Simulation summary

Crystal; System; Theory; Remark; Mean energy of the minority-spin C p level in the conduction band (above the valence band edge) [eV]; Bottom of the minority-spin C p level in the conduction band (above the valence band edge) [eV]; Top of the minority-spin C p level in the conduction band (above the valence band edge) [eV]; Filling of the minority-spin C p level in the conduction band [%]; Share on C of the minority-spin C p level in the conduction band [%]
C-doped cubic BN (F-43m) with 3.12% of the B sites substituted (2.7×10²¹ cm⁻³); periodically repeated neutral impurity with 3m point symmetry, at the pure host's r2SCAN lattice constants, SOC not included; HSE06 on r2SCAN geometries; "not checked against measurements; the valence band edge is ill-defined"; 6.27; 6.20; 6.45; 0.0; 43